Relaxed structures from a DFT study of one He atom in amorphous Sc2O3

They can include metastable forms, forms that only their symmetry keeps from distorting, and reference structures, such as a clean host or a free molecule. Many lattices were held, and may come from another functional. Learned potentials proposed many of the starting structures, and made any amorphous part.

A cell of the film with one added He (1 He, 63 O and 42 Sc atoms), relaxed in r2SCAN+rVV10:
106
Lattice="10.5868 -0.1743 -0.2127 -0.1764 10.6296 -0.2888 -0.2137 -0.2907 10.9899" pbc="T T T"
O 2.174 1.668 -0.062
O 7.805 7.956 -0.132
O 10.037 1.952 0.083
Sc 1.327 5.797 0.052
Sc 6.836 5.969 0.235
Sc 5.446 10.433 0.205
O 7.675 4.013 0.638
O 2.437 4.156 0.583
Sc 3.973 7.607 0.634
O 10.374 4.636 0.879
Sc 2.587 -0.023 1.137
O 7.006 1.202 1.13
O 4.941 3.293 1.1
He 9.824 6.984 1.133
O 9.215 9.883 1.292
Sc 0.996 2.917 1.479
O 5.164 6.125 1.586
O 2.478 6.454 1.617
O 5.725 8.934 1.655
Sc 7.725 8.569 1.812
O 4.395 0.675 1.992
Sc 8.859 1.311 2.06
O 7.798 6.414 2.136
Sc 3.689 4.694 2.221
O 2.901 8.96 2.206
Sc 8.74 4.428 2.252
O 1.474 0.958 2.599
Sc 5.746 2.138 2.674
O 10.024 2.829 2.676
O 0.213 8.229 3.107
O 7.476 3.016 3.201
O 1.959 3.736 3.177
Sc 4.364 9.919 3.241
Sc 0.088 10.167 3.243
Sc 5.892 6.861 3.374
Sc 2.089 7.359 3.383
O 4.536 3.298 3.705
O 7.645 8.3 3.847
O 9.223 0.413 3.856
Sc 9.486 6.937 3.91
O 3.961 6.032 3.966
Sc 2.641 2.051 4.073
O 9.105 4.954 4.155
O 6.009 0.623 4.398
O 0.867 6.051 4.436
O 5.112 8.492 4.447
Sc 0.339 3.988 4.53
O 3.405 0.294 4.932
O 6.447 5.658 4.927
Sc 7.631 3.813 5.053
Sc 6.801 9.687 5.185
O 1.063 2.096 5.273
Sc 4.555 4.61 5.349
O 2.462 8.057 5.361
O 0.305 9.976 5.408
Sc 9.956 0.904 5.678
O 9.107 2.695 5.707
O 3.439 3.01 5.847
O 9.273 7.398 5.756
Sc 4.912 1.524 6.007
Sc 4.354 7.646 6.191
Sc 2.149 9.924 6.237
O 6.051 3.312 6.344
Sc 1.519 6.357 6.318
Sc 7.494 6.696 6.399
O 0.861 4.404 6.59
O 8.574 -0.302 6.699
O 6.293 8.316 6.717
O 3.468 5.85 6.779
O 8.42 4.907 7.048
Sc 9.838 8.863 7.035
O 5.971 0.351 7.224
Sc 2.121 2.686 7.256
Sc 9.926 3.477 7.352
O 3.308 0.948 7.511
O 5.904 6.001 7.739
O 3.475 8.756 7.656
O 0.587 7.304 7.797
O 0.225 1.871 7.974
O 0.993 9.88 8.036
Sc 6.781 4.186 8.181
O 8.426 7.675 8.191
Sc 7.657 0.331 8.445
Sc 4.56 -0.207 8.63
Sc 9.578 6.107 8.658
O 2.892 3.737 8.76
Sc 4.048 5.486 8.827
Sc 6.528 7.751 8.972
O 9.108 10.071 8.987
O 7.68 2.362 9.05
Sc 1.728 8.325 9.271
O 6.185 9.734 9.315
O -0.106 4.495 9.37
O 7.938 5.212 9.625
Sc 0.423 0.702 9.734
O 5.358 4.032 9.672
O 2.625 6.53 9.943
O 4.768 1.127 10.139
O 5.191 6.784 10.141
O -0.009 7.182 10.341
Sc 3.389 2.721 10.426
Sc 9.08 3.478 10.366
Sc 9.394 8.684 10.453
O 3.465 9.203 10.505
O 0.724 9.604 10.647
Sc 6.202 2.456 10.741

A cell of the film with one added He (1 He, 63 O and 42 Sc atoms), relaxed in r2SCAN+rVV10:
106
Lattice="10.5868 -0.1743 -0.2127 -0.1764 10.6296 -0.2888 -0.2137 -0.2907 10.9899" pbc="T T T"
O 10.223 2.052 -0.222
O 2.238 1.605 -0.052
O 7.797 8.009 -0.14
Sc 1.276 5.819 0.11
Sc 6.854 5.995 0.234
Sc 5.454 10.443 0.213
O 7.654 4.02 0.626
O 2.387 4.138 0.569
Sc 3.976 7.598 0.642
O 10.346 4.597 0.91
O 4.898 3.329 1.076
Sc 2.588 -0.065 1.156
O 6.911 1.259 1.209
Sc 0.958 2.845 1.425
O 9.157 9.964 1.363
O 5.183 6.134 1.599
O 2.482 6.438 1.638
O 5.762 8.958 1.681
Sc 7.75 8.544 1.821
O 4.36 0.686 2.002
O 7.894 6.414 2.088
Sc 8.738 4.409 2.22
Sc 3.644 4.707 2.209
O 2.953 8.927 2.207
Sc 8.573 1.325 2.492
O 1.461 0.901 2.609
Sc 5.644 2.192 2.634
O 9.961 2.712 2.638
O 0.183 8.23 3.004
O 1.91 3.709 3.147
O 7.432 2.988 3.244
Sc 4.407 9.922 3.239
Sc 0.018 10.166 3.255
Sc 5.88 6.872 3.392
Sc 2.099 7.375 3.388
O 4.483 3.36 3.686
Sc 9.517 6.903 3.866
O 7.655 8.222 3.885
Sc 2.627 2.039 4.046
O 3.952 6.07 3.98
O 9.078 0.27 4.068
O 9.119 4.918 4.126
O 6.047 0.637 4.365
O 0.874 6.058 4.411
Sc 0.341 3.975 4.506
O 5.125 8.506 4.461
O 3.445 0.312 4.915
O 6.447 5.654 4.913
Sc 7.636 3.832 5.089
O 1.059 2.09 5.249
Sc 6.879 9.719 5.156
Sc 4.536 4.632 5.352
O 2.457 8.061 5.384
O 0.351 9.982 5.372
O 9.109 2.672 5.704
O 9.395 7.345 5.744
Sc 10.01 0.895 5.788
O 3.44 3.011 5.82
Sc 4.933 1.535 5.991
Sc 4.38 7.631 6.201
Sc 2.188 9.947 6.191
O 6.034 3.324 6.328
Sc 1.455 6.393 6.328
Sc 7.542 6.733 6.356
O 8.442 10.288 6.451
O 0.852 4.417 6.552
O 6.316 8.332 6.694
O 3.408 5.862 6.784
O 8.389 4.896 7.015
Sc 9.888 8.824 7.077
O 6.036 0.387 7.209
Sc 2.132 2.709 7.231
Sc 9.923 3.515 7.339
O 3.355 0.974 7.488
O 5.851 6.022 7.69
O 3.528 8.765 7.681
O 0.241 1.88 7.924
O 0.603 7.31 7.923
O 1.074 9.896 7.97
O 8.4 7.64 8.126
Sc 6.743 4.206 8.161
Sc 7.714 0.308 8.454
Sc 4.627 -0.165 8.599
O 2.856 3.745 8.752
Sc 4.01 5.495 8.825
Sc 9.547 6.134 8.752
Sc 6.527 7.749 8.949
O 9.223 9.971 8.923
O 7.655 2.366 9.045
Sc 1.903 8.4 9.197
O 6.211 9.744 9.305
O -0.127 4.528 9.352
O 5.316 4.02 9.639
O 7.876 5.227 9.6
Sc 0.492 0.7 9.684
O 2.591 6.555 9.971
O 4.776 1.127 10.134
O 5.187 6.777 10.133
Sc 9.076 3.477 10.335
Sc 3.368 2.726 10.418
Sc 9.443 8.708 10.54
O 3.507 9.193 10.521
O -0.222 7.086 10.579
O 0.788 9.536 10.6
He 8.155 0.416 10.689
Sc 6.184 2.474 10.719

A cell of the film with one added He (1 He, 63 O and 42 Sc atoms), relaxed in r2SCAN+rVV10:
106
Lattice="10.5868 -0.1743 -0.2127 -0.1764 10.6296 -0.2888 -0.2137 -0.2907 10.9899" pbc="T T T"
O 2.175 1.697 -0.08
O 7.783 7.956 -0.135
O 10.046 1.947 0.098
Sc 1.323 5.849 0.1
Sc 6.907 5.968 0.245
Sc 5.465 10.405 0.229
Sc 4.08 7.542 0.545
O 7.681 4.01 0.635
O 2.475 4.206 0.595
O 10.385 4.653 0.878
Sc 2.58 0.025 1.135
O 7.039 1.195 1.12
O 4.954 3.271 1.102
O 9.236 9.856 1.209
Sc 1.024 2.963 1.486
O 5.234 6.074 1.587
O 2.552 6.567 1.611
O 5.669 8.832 1.656
Sc 7.785 8.531 1.81
Sc 8.992 1.26 1.928
O 4.422 0.635 1.997
O 7.911 6.43 2.117
Sc 3.725 4.71 2.226
Sc 8.74 4.405 2.265
O 1.488 1.087 2.55
O 2.528 9.229 2.481
Sc 5.759 2.138 2.681
O 10.029 2.849 2.667
He 7.23 10.393 2.679
O 0.067 8.137 2.978
O 7.441 3.053 3.218
O 1.963 3.807 3.186
Sc 0.293 10.085 3.187
Sc 4.264 9.952 3.295
Sc 5.866 6.906 3.374
Sc 2.021 7.374 3.389
O 9.458 0.408 3.739
O 4.526 3.306 3.699
Sc 9.42 6.919 3.894
O 7.588 8.279 3.873
O 3.966 6.058 3.962
Sc 2.635 2.112 4.077
O 9.102 4.931 4.175
O 5.945 0.639 4.444
Sc 0.339 4.014 4.526
O 0.843 6.076 4.452
O 5.051 8.519 4.471
O 6.447 5.674 4.911
O 3.37 0.362 4.973
Sc 7.623 3.805 5.066
Sc 6.729 9.674 5.239
O 1.061 2.144 5.284
Sc 4.557 4.628 5.343
O 2.441 8.053 5.389
O 0.352 9.944 5.365
Sc 9.973 0.87 5.578
O 9.031 2.617 5.748
O 9.276 7.386 5.767
O 3.43 3.049 5.857
Sc 4.892 1.555 6.032
Sc 4.322 7.635 6.206
O 6.032 3.327 6.348
Sc 1.478 6.363 6.337
Sc 2.154 9.938 6.253
Sc 7.493 6.682 6.391
O 0.814 4.416 6.599
O 8.578 -0.324 6.651
O 6.27 8.303 6.738
O 3.438 5.847 6.774
O 8.411 4.898 7.044
Sc 9.838 8.859 7.027
O 5.983 0.351 7.223
Sc 2.1 2.7 7.256
Sc 9.892 3.432 7.352
O 3.324 0.972 7.536
O 5.89 5.981 7.718
O 3.477 8.761 7.697
O 0.583 7.314 7.848
O 0.248 1.865 7.985
O 1.005 9.885 8.018
Sc 6.773 4.171 8.177
O 8.428 7.669 8.205
Sc 7.688 0.332 8.42
Sc 4.591 -0.19 8.63
Sc 9.587 6.086 8.661
O 2.865 3.742 8.762
Sc 4.03 5.447 8.796
O 9.127 10.07 8.95
O 7.708 2.353 9.041
Sc 6.529 7.74 8.954
Sc 1.784 8.349 9.259
O 6.197 9.726 9.312
O -0.112 4.481 9.363
O 5.333 3.96 9.632
O 7.933 5.199 9.616
Sc 0.44 0.699 9.715
O 2.628 6.523 9.912
O 5.218 6.711 10.116
O 4.76 1.093 10.172
Sc 3.404 2.736 10.422
Sc 9.092 3.485 10.368
O -0.082 7.129 10.43
Sc 9.396 8.654 10.418
O 3.471 9.149 10.584
O 0.749 9.594 10.619
Sc 6.213 2.432 10.744

A cell of the film with one added He (1 He, 63 O and 42 Sc atoms), relaxed in r2SCAN+rVV10:
106
Lattice="10.5868 -0.1743 -0.2127 -0.1764 10.6296 -0.2888 -0.2137 -0.2907 10.9899" pbc="T T T"
O 7.795 7.977 -0.151
O 2.174 1.659 -0.06
O 10.047 1.944 0.076
Sc 1.312 5.823 0.101
Sc 6.845 5.96 0.209
Sc 5.47 10.43 0.192
O 7.697 4.005 0.635
O 2.44 4.158 0.597
Sc 3.993 7.607 0.638
O 10.383 4.621 0.884
Sc 2.6 -0.034 1.127
O 7.013 1.204 1.12
O 4.946 3.287 1.108
O 9.218 9.896 1.278
Sc 1.005 2.909 1.481
O 5.201 6.122 1.587
O 2.519 6.446 1.636
O 5.736 8.929 1.654
Sc 7.75 8.556 1.798
O 4.408 0.667 1.974
Sc 8.859 1.325 2.067
O 7.888 6.427 2.095
Sc 8.772 4.439 2.233
Sc 3.708 4.692 2.229
O 2.904 8.961 2.201
O 1.485 0.943 2.596
Sc 5.761 2.129 2.672
O 10.047 2.824 2.68
O 0.182 8.183 2.987
O 7.501 3.001 3.18
O 1.976 3.733 3.183
Sc 4.387 9.912 3.22
Sc 0.087 10.139 3.203
Sc 5.907 6.868 3.376
Sc 2.084 7.358 3.376
O 4.553 3.288 3.712
O 9.24 0.405 3.844
O 7.655 8.286 3.845
Sc 9.491 6.931 3.874
O 3.992 6.035 3.975
Sc 2.652 2.048 4.071
O 9.129 4.953 4.141
O 6.034 0.617 4.373
O 0.882 6.058 4.439
O 5.12 8.493 4.447
Sc 0.355 3.987 4.535
O 3.438 0.297 4.912
O 6.482 5.662 4.909
Sc 7.661 3.808 5.029
Sc 6.811 9.68 5.184
O 1.094 2.096 5.289
O 0.329 9.963 5.344
Sc 4.585 4.607 5.354
O 2.469 8.055 5.36
Sc 9.978 0.892 5.658
O 9.15 2.698 5.684
O 9.319 7.386 5.743
O 3.471 3.006 5.861
Sc 4.94 1.517 5.968
Sc 4.362 7.632 6.182
Sc 2.156 9.934 6.199
O 6.097 3.32 6.287
Sc 1.508 6.367 6.332
Sc 7.532 6.691 6.386
O 0.883 4.409 6.593
O 8.599 -0.312 6.687
O 6.306 8.302 6.71
O 3.462 5.853 6.785
O 8.434 4.902 7.048
Sc 9.849 8.843 7.044
O 5.99 0.332 7.19
Sc 2.136 2.681 7.256
Sc 9.942 3.482 7.347
O 3.304 0.92 7.488
O 5.903 5.992 7.721
O 3.481 8.744 7.67
O 0.602 7.301 7.864
O 0.236 1.873 7.977
O 1.005 9.89 7.992
He 5.001 2.448 8.124
Sc 6.796 4.201 8.175
O 8.438 7.66 8.176
Sc 7.678 0.326 8.433
Sc 4.579 -0.205 8.612
Sc 9.586 6.101 8.708
O 2.931 3.722 8.767
Sc 4.048 5.495 8.843
O 7.672 2.357 9.041
Sc 6.537 7.756 8.954
O 9.125 10.056 8.974
Sc 1.836 8.372 9.214
O 6.199 9.741 9.291
O -0.094 4.485 9.373
O 7.941 5.2 9.615
Sc 0.43 0.691 9.72
O 5.399 4.102 9.732
O 2.611 6.549 9.958
O 4.776 1.128 10.132
O 5.191 6.807 10.13
Sc 9.093 3.459 10.359
Sc 3.382 2.717 10.454
O -0.135 7.104 10.498
Sc 9.412 8.669 10.47
O 3.492 9.209 10.491
O 0.764 9.565 10.601
Sc 6.207 2.465 10.749

A cell of the film with one added He (1 He, 63 O and 42 Sc atoms), relaxed in r2SCAN+rVV10:
106
Lattice="10.5868 -0.1743 -0.2127 -0.1764 10.6296 -0.2888 -0.2137 -0.2907 10.9899" pbc="T T T"
O 2.16 1.663 -0.065
O 7.771 7.989 -0.127
O 10.034 1.952 0.074
Sc 1.29 5.825 0.108
Sc 5.451 10.436 0.217
Sc 6.848 5.994 0.254
O 7.659 4.027 0.648
O 2.422 4.163 0.594
Sc 3.968 7.607 0.647
O 10.358 4.625 0.885
Sc 2.581 -0.024 1.134
O 6.991 1.212 1.139
O 4.921 3.3 1.116
O 9.197 9.911 1.3
Sc 0.987 2.916 1.48
O 5.183 6.132 1.608
O 2.496 6.452 1.643
O 5.719 8.94 1.677
Sc 7.73 8.576 1.827
O 4.386 0.68 1.998
Sc 8.834 1.333 2.092
O 7.873 6.448 2.108
Sc 8.754 4.445 2.237
Sc 3.684 4.696 2.235
O 2.888 8.968 2.213
O 1.466 0.95 2.599
Sc 5.737 2.149 2.683
O 10.025 2.832 2.676
O 0.162 8.202 2.998
O 7.482 3.007 3.202
O 1.953 3.735 3.184
Sc 4.364 9.924 3.241
Sc 0.071 10.156 3.223
Sc 5.876 6.876 3.396
Sc 2.061 7.365 3.385
O 4.535 3.311 3.72
O 9.219 0.418 3.867
Sc 9.473 6.946 3.885
O 7.631 8.29 3.871
O 3.963 6.05 3.991
Sc 2.638 2.057 4.071
O 9.093 4.979 4.135
O 6.011 0.626 4.411
O 0.852 6.068 4.444
O 5.093 8.5 4.464
Sc 0.316 3.981 4.551
O 3.412 0.303 4.934
O 6.456 5.657 4.921
Sc 7.647 3.832 5.04
Sc 6.78 9.675 5.209
O 1.093 2.076 5.299
Sc 4.552 4.618 5.37
O 2.435 8.072 5.371
O 0.304 9.973 5.359
O 9.248 2.783 5.588
Sc 9.969 0.906 5.68
O 9.306 7.371 5.764
O 3.44 3.017 5.86
Sc 4.895 1.522 6.012
Sc 4.327 7.644 6.198
Sc 2.132 9.951 6.212
O 6.043 3.321 6.331
Sc 1.47 6.388 6.337
Sc 7.507 6.69 6.401
O 8.405 10.291 6.415
O 0.886 4.426 6.597
O 6.274 8.294 6.726
He 7.656 1.78 6.81
O 3.426 5.87 6.794
O 8.39 4.878 7.049
Sc 9.825 8.842 7.056
O 5.941 0.314 7.228
Sc 2.114 2.688 7.256
Sc 9.941 3.518 7.335
O 3.299 0.956 7.517
O 5.867 5.988 7.733
O 3.443 8.757 7.684
O 0.572 7.308 7.891
O 0.178 1.883 7.968
O 0.981 9.908 8
Sc 6.739 4.19 8.191
O 8.401 7.658 8.182
Sc 7.647 0.3 8.473
Sc 4.548 -0.195 8.644
Sc 9.547 6.111 8.741
O 2.857 3.742 8.769
Sc 4.005 5.487 8.839
Sc 6.507 7.74 8.972
O 9.102 10.051 8.996
O 7.634 2.344 9.106
Sc 1.819 8.383 9.219
O 6.172 9.729 9.319
O -0.133 4.495 9.376
O 7.889 5.209 9.625
Sc 0.406 0.703 9.729
O 5.309 4.015 9.668
O 2.584 6.56 9.966
O 5.17 6.774 10.148
O 4.753 1.127 10.154
Sc 3.373 2.732 10.434
Sc 9.059 3.458 10.364
O -0.175 7.104 10.528
Sc 9.397 8.679 10.5
O 3.477 9.212 10.506
O 0.745 9.57 10.611
Sc 6.183 2.464 10.752

A cell of the film with one added He (1 He, 63 O and 42 Sc atoms), relaxed in r2SCAN+rVV10:
106
Lattice="10.6758 -0.2415 -0.0293 -0.237 10.7032 0.0977 -0.0267 0.1003 10.9111" pbc="T T T"
Sc 3.268 2.135 0.134
Sc 9.001 8.555 0.059
Sc 8.207 1.506 0.218
Sc 6.216 3.971 0.28
O 9.491 10.411 0.42
Sc 5.561 10.081 0.491
Sc 8.912 5.399 0.595
O 1.452 1.094 0.924
O 2.53 3.843 0.856
O 2.096 6.846 0.905
Sc 6.15 7.105 0.933
O 8.058 3.566 1.129
Sc 3.522 5.544 1.34
O 9.711 7.124 1.434
O -0.058 4.82 1.477
O 7.269 8.785 1.489
Sc 2.649 10.324 1.532
O 6.517 0.945 1.559
He 0.802 8.74 1.923
O 3.705 1.617 2.108
O 7.429 5.959 2.12
O 8.985 1.256 2.211
O 5.377 3.879 2.172
O 4.335 9.409 2.162
Sc 0.053 0.453 2.369
Sc 9.54 3.129 2.474
Sc 0.857 6.515 2.475
O 4.875 6.624 2.484
Sc 2.371 3.062 2.802
O 2.272 5.116 2.947
Sc 8.571 7.527 3.043
Sc 7.454 10.421 3.011
Sc 5.413 2.007 3.078
O 0.553 2.412 3.299
O 9.214 9.462 3.29
O 1.598 10.422 3.273
Sc 6.082 5.307 3.578
Sc 4.276 8.155 3.722
O 2.258 7.436 3.923
O 10.172 6.73 4.052
O 6.899 1.039 4.248
O 9.055 3.627 4.32
O 6.388 9.036 4.382
O 3.409 3.514 4.468
O 7.614 6.35 4.781
O 4.394 1.116 4.857
Sc 2.825 5.436 4.865
O 6.1 3.69 4.99
Sc 2.333 10.681 5.056
O 4.811 6.309 5.168
Sc 0.217 2.92 5.297
O 0.773 4.906 5.336
Sc 9.33 5.327 5.412
Sc 0.866 7.714 5.46
O 3.826 9.245 5.464
Sc 7.767 2.383 5.552
O 9.48 1.368 5.721
Sc 5.53 10.52 5.676
O 1.547 1.508 5.867
Sc 7.382 8.13 5.97
O 0.904 9.563 5.979
Sc 4.389 2.799 6.05
O 2.324 6.694 6.49
Sc 6.356 5.162 6.638
Sc 10.535 -0.055 6.725
O 8.665 9.429 6.653
O 8.227 4.051 6.846
O 10.309 6.424 6.926
Sc 3.964 7.75 6.905
O 6.69 1.142 6.983
O 2.934 4.03 7.141
O 5.933 8.95 7.244
Sc 1.161 5.255 7.434
O 7.501 6.676 7.422
O 0.261 3.408 7.503
O 5.451 3.694 7.634
Sc 2.02 2.237 7.729
O 3.916 1.317 7.763
O 4.974 6.289 7.962
Sc 7.613 10.402 8.217
O 1.302 0.357 8.341
O 9.415 0.892 8.466
O 3.002 8.47 8.494
Sc 9.137 3.122 8.568
Sc 9.187 6.739 8.6
Sc 5.759 1.931 8.77
Sc 4.022 4.779 8.865
Sc 6.287 7.58 8.93
Sc 2.866 10.325 9.071
O 8.028 8.681 9.205
O 2.036 5.555 9.311
O 9.8 4.953 9.51
O 1.825 2.627 9.662
O 7.352 2.971 9.662
O 6.867 0.419 9.808
O 10.438 7.717 9.768
Sc 1.725 7.703 9.992
Sc 0.352 1.009 10.062
O 4.722 3.171 10.081
O 7.531 6.468 10.342
O 5.336 8.428 10.445
O 10 2.502 10.485
O 4.144 0.449 10.559
Sc 0.819 4.237 10.562
O 1.867 9.583 10.702
O 4.953 5.662 10.781

A cell of the film with one added He (1 He, 63 O and 42 Sc atoms), relaxed in r2SCAN+rVV10:
106
Lattice="10.6758 -0.2415 -0.0293 -0.237 10.7032 0.0977 -0.0267 0.1003 10.9111" pbc="T T T"
Sc 3.242 2.106 0.149
Sc 8.22 1.454 0.198
Sc 6.197 3.858 0.351
O 9.468 10.405 0.415
Sc 5.538 10.073 0.497
Sc 8.946 5.438 0.617
O 2.546 3.853 0.842
O 1.439 1.08 0.922
O 2.166 6.923 0.932
Sc 6.192 7.101 0.941
O 8.082 3.601 1.111
Sc 3.55 5.557 1.337
O 6.487 0.982 1.534
O -0.029 4.845 1.477
O 9.801 7.197 1.461
O 7.26 8.812 1.499
Sc 2.597 10.258 1.501
O 3.654 1.598 2.136
O 7.483 5.979 2.142
O 8.966 1.256 2.207
O 5.375 3.863 2.216
O 4.319 9.424 2.172
Sc 0.022 0.418 2.34
Sc 9.55 3.127 2.451
Sc 0.899 6.578 2.48
O 4.905 6.622 2.501
Sc 2.362 3.091 2.799
O 2.301 5.139 2.934
Sc 7.426 10.43 3.012
Sc 5.37 1.987 3.093
Sc 8.618 7.55 3.055
O 1.513 10.248 3.207
O 0.558 2.392 3.287
O 9.17 9.485 3.339
Sc 6.113 5.316 3.594
Sc 4.3 8.169 3.724
O 2.28 7.426 3.947
O 10.196 6.734 4.067
O 6.87 1.045 4.249
O 9.058 3.634 4.303
O 6.337 9.044 4.385
O 3.403 3.515 4.473
O 7.631 6.365 4.786
O 4.358 1.108 4.853
Sc 2.839 5.443 4.862
O 6.097 3.706 5.007
Sc 2.299 10.659 4.986
O 4.837 6.304 5.2
Sc 0.216 2.918 5.282
O 0.789 4.898 5.333
Sc 9.337 5.327 5.412
Sc 7.758 2.398 5.543
Sc 0.882 7.708 5.473
O 3.795 9.248 5.468
O 9.47 1.387 5.727
Sc 5.495 10.528 5.684
O 1.539 1.492 5.842
Sc 7.37 8.144 5.956
O 0.9 9.565 5.961
Sc 4.383 2.795 6.056
O 2.338 6.683 6.502
Sc 6.343 5.176 6.647
O 8.646 9.459 6.604
Sc 10.533 -0.053 6.699
O 8.226 4.058 6.849
O 10.324 6.415 6.926
Sc 3.969 7.748 6.916
O 6.67 1.162 6.968
O 2.936 4.02 7.157
O 5.917 8.967 7.244
Sc 1.175 5.244 7.435
O 7.502 6.705 7.419
O 0.262 3.406 7.503
O 5.437 3.686 7.637
Sc 2.009 2.226 7.719
O 3.905 1.299 7.754
O 4.981 6.304 8
Sc 7.616 10.436 8.182
O 1.284 0.353 8.315
O 9.414 0.906 8.468
O 2.996 8.466 8.505
Sc 9.139 3.101 8.573
Sc 9.198 6.743 8.589
Sc 5.746 1.905 8.772
Sc 4.036 4.765 8.876
Sc 6.312 7.651 8.925
He 6.907 4.995 9.006
Sc 2.846 10.327 9.049
O 8.066 8.735 9.142
O 2.038 5.551 9.331
O 9.771 4.945 9.523
O 1.823 2.603 9.658
O 7.359 2.876 9.68
O 6.836 0.366 9.788
O 10.442 7.7 9.761
Sc 1.724 7.701 9.999
Sc 0.356 0.981 10.057
O 4.708 3.134 10.087
O 7.657 6.672 10.407
O 10.01 2.486 10.495
O 5.326 8.406 10.464
O 4.11 0.418 10.559
Sc 0.815 4.22 10.561
O 1.791 9.603 10.669
O 5.046 5.612 10.819
Sc 8.959 8.631 10.941

A cell of the film with one added He (1 He, 63 O and 42 Sc atoms), relaxed in r2SCAN+rVV10:
106
Lattice="10.6758 -0.2415 -0.0293 -0.237 10.7032 0.0977 -0.0267 0.1003 10.9111" pbc="T T T"
Sc 8.202 1.509 0.218
Sc 3.266 2.122 0.157
Sc 6.226 3.968 0.284
O 9.485 10.417 0.424
Sc 5.548 10.085 0.503
Sc 8.942 5.422 0.61
O 1.449 1.097 0.93
O 2.543 3.855 0.851
O 2.144 6.919 0.934
Sc 6.173 7.112 0.93
O 8.077 3.587 1.123
Sc 3.537 5.559 1.336
O -0.034 4.842 1.481
O 9.78 7.183 1.453
O 7.279 8.794 1.486
Sc 2.607 10.269 1.506
O 6.496 0.959 1.56
O 3.672 1.607 2.144
O 7.468 5.978 2.117
O 8.973 1.259 2.208
O 5.385 3.88 2.173
O 4.325 9.404 2.159
Sc 0.035 0.426 2.351
Sc 9.555 3.128 2.463
Sc 0.888 6.572 2.487
O 4.901 6.624 2.481
Sc 2.363 3.086 2.8
O 2.293 5.137 2.942
Sc 8.597 7.545 3.047
Sc 7.438 10.426 3.008
Sc 5.392 2.01 3.09
O 1.529 10.263 3.217
O 0.56 2.391 3.295
O 9.186 9.477 3.325
Sc 6.101 5.305 3.574
Sc 4.289 8.151 3.72
O 2.271 7.429 3.945
O 10.181 6.74 4.067
O 6.885 1.035 4.25
O 9.059 3.624 4.31
O 6.376 9.026 4.368
O 3.402 3.508 4.471
O 7.62 6.339 4.778
O 4.378 1.102 4.861
Sc 2.831 5.434 4.871
O 6.096 3.682 4.984
Sc 2.311 10.665 4.997
O 4.819 6.295 5.169
Sc 0.218 2.917 5.288
O 0.778 4.903 5.333
Sc 9.337 5.322 5.409
Sc 7.763 2.382 5.547
Sc 0.873 7.715 5.472
O 3.81 9.244 5.46
O 9.476 1.373 5.719
Sc 5.524 10.504 5.661
O 1.551 1.5 5.848
Sc 7.396 8.124 5.957
O 0.911 9.57 5.97
Sc 4.373 2.786 6.058
O 2.328 6.691 6.5
Sc 6.348 5.164 6.625
Sc 10.534 -0.052 6.707
O 8.666 9.438 6.651
O 8.224 4.043 6.84
O 10.313 6.42 6.925
Sc 3.963 7.75 6.912
O 6.672 1.122 6.985
O 2.93 4.041 7.144
O 5.943 8.895 7.196
Sc 1.165 5.256 7.44
O 7.51 6.662 7.416
O 0.257 3.415 7.498
O 5.451 3.697 7.632
Sc 2.006 2.245 7.724
O 3.888 1.367 7.773
O 4.97 6.286 7.967
Sc 7.629 10.413 8.22
O 1.268 0.372 8.327
O 9.407 0.91 8.468
O 2.974 8.481 8.5
Sc 9.139 3.129 8.567
Sc 9.188 6.723 8.597
He 4.853 10.123 8.671
Sc 5.769 1.954 8.765
Sc 4.025 4.772 8.872
Sc 6.306 7.562 8.925
Sc 2.803 10.338 9.076
O 8.035 8.688 9.196
O 2.04 5.56 9.33
O 9.812 4.946 9.509
O 1.831 2.619 9.667
O 7.354 2.986 9.658
O 6.876 0.435 9.825
O 10.432 7.69 9.768
Sc 1.715 7.696 10
Sc 0.349 1.014 10.069
O 4.726 3.159 10.095
O 7.565 6.484 10.346
O 5.363 8.428 10.439
O 10.001 2.503 10.495
O 4.098 0.417 10.586
Sc 0.824 4.228 10.565
O 1.775 9.601 10.685
O 4.977 5.661 10.778
Sc 8.99 8.66 10.962
